Computed values

| Crystal | System | Functional | Remark | Result |
|---|---|---|---|---|
| non-crystalline Ta2O5 with 4.7 surface OH groups per square nanometer | reaction O-[C5H13O2Si]* + HfCl4 → O-HfCl3* + [C5H13O2Si]Cl at a full inhibitor layer of trimethoxy(propyl)silane (bound by Si(nPr)(OMe)3 + H* → SiC5H13O2* + CH4O; 1.6 per nm²), 1.27 nm² supercell | ωB97M-V//r²SCAN+rVV10 | not checked against measurements; one patch of a glass that a learned potential made; the slab has a lower form | transition-state energy relative to the separated reactants 0.25 eV; activation energy E_a referenced to the adsorbed state 1.74 eV; reaction energy to the adsorbed products, relative to the separated reactants -0.74 eV; reaction energy from the separated reactants to the separated products 0.49 eV |
| unsupported 8-cation-layer (101) slab cleaved from ferroelectric o-Hf0.5Zr0.5O2 (Pca21) | both faces modified, each with 2 × (2 F replacing one O) per 37 Å² cell, Hf and Zr occupying alternate planes, polar along c | r²SCAN+rVV10 | not checked against measurements; it may have no barrier to the lower form; only metastable | average bond distance in metal layer 1 counting from the positively polarised surface 2.080 Å; average bond distance in metal layer 2 counting from the positively polarised surface 2.140 Å; average bond distance in metal layer 3 counting from the positively polarised surface 2.129 Å; average bond distance in metal layer 4 counting from the positively polarised surface 2.122 Å; average bond distance in metal layer 5 counting from the positively polarised surface 2.127 Å; average bond distance in metal layer 6 counting from the positively polarised surface 2.117 Å |
| adsorbate-free Rh(111) | C atom (bonded to 3 H and N, and to Rh of the surface) of intact adsorbed Ta(NMe2)5, θ = 1.01 nm⁻² | RPBE ΔSCF on r²SCAN+rVV10 geometries | not checked against measurements; at best metastable, as a reacted form is lower | C 1s binding energy shift relative to C bonded to 3 H and N in gas-phase Ta(NMe2)5, with the work function of the adsorbate-free surface added -0.68 eV |
| gas-phase formation of SiCl3N(CH3)2 and H2 from SiHCl3 and HN(CH3)2 by protonolysis | - | ωB97X-D3(BJ) | - | first reactant's reacting Si–H bond length 1.47 Å; Mayer bond index for the Si-H bond that reacts in the first reactant 0.94; Hirshfeld partial charge on the Si atom of the first reactant 0.35 e; r(H-N) for the reacting bond of reactant 2 1.01 Å; H–N Mayer bond order in the second reactant (reacting bond) 0.98 |
| Ru(acac)3 adsorbed on hydroxylated monoclinic ZrO2(-111), with 4.5 bridging OH per nm² | adsorbed without dissociation, 0.56/nm² | r²SCAN+rVV10 | partly dissociated, with a bond stretched by over 18%; a bond of the surface opens | shortest bond from adsorbate O to surface Zr 2.33 Å; shortest bond from adsorbate Ru to surface O 2.06 Å; minimum H-bond length, surface O-H···O (H···acceptor distance) 1.96 Å; largest change in d(Ru–O) from the free to the adsorbed molecule 2.087 Å; largest change in d(C–O) from the free to the adsorbed molecule 0.012 Å |
| Mg(C5H5)2 as a crystalline solid | hypothetical molecular crystal built by substitution into the Fe analogue's structure, P21/c, 2 f.u. per primitive cell | r²SCAN-D4//rev-vdW-DF2 | the same calculation in rev-vdW-DF2 missed its lab check on differences between like compounds; melting and decomposition are ignored; this method overstates metal-organics' vapor pressures, on average over tenfold; a very soft mode may overstate the entropy and pressure | log₁₀(P_sat/Pa) at 0 °C 1.1; log₁₀(P_sat/Pa) at 25 °C 2.2; log₁₀(P_sat/Pa) at 50 °C 3.1; log₁₀(P_sat/Pa) at 100 °C 4.6; T_sub(P_vap = 1 Torr) 296 K |
| reaction Ru(cymene)(chd)(g) + 16 (CH3)2NNH2(g) → Ru(s) + 16 CH3NCH2(g) + 16 HCN(g) + 27 H2(g) | chd: 1,3-cyclohexadiene, cymene: p-cymene | rev-vdW-DF2 | this method missed its lab check, putting depositions too far uphill | ΔE_elec of reaction 30.93 eV; Gibbs free energy change at 200 °C for gaseous reactants and products each at 1 bar -6.29 eV; Gibbs free energy change at 300 °C for gaseous reactants and products each at 1 bar -12.40 eV; Gibbs free energy change at 400 °C for gaseous reactants and products each at 1 bar -18.60 eV |
| β-Si3N4 | N monovacancy, net charge -1, at the N lattice position having 3 Si atoms 1.73 to 1.74 Å away | r²SCAN | such values missed their lab check; the frozen core may make Si's shifts 10 to 20% too large | initial-state chemical shift of the silicon 2p binding energy for one atom 1.3 Å from the centre of the defect, referenced to the perfect lattice -0.50 eV; initial-state Si 2p core-level binding-energy shift relative to the perfect crystal, averaged over 2 atoms 1.7 Å from the defect center -1.35 eV; initial-state chemical shift of the silicon 2p binding energy for one atom 3.1 Å from the centre of the defect, referenced to the perfect lattice -0.59 eV; initial-state chemical shift of the silicon 2p binding energy for one atom 3.2 Å from the centre of the defect, referenced to the perfect lattice -0.38 eV; initial-state Si 2p core-level binding-energy shift relative to the perfect crystal, averaged over 2 atoms 4.5 Å from the defect center -0.72 eV |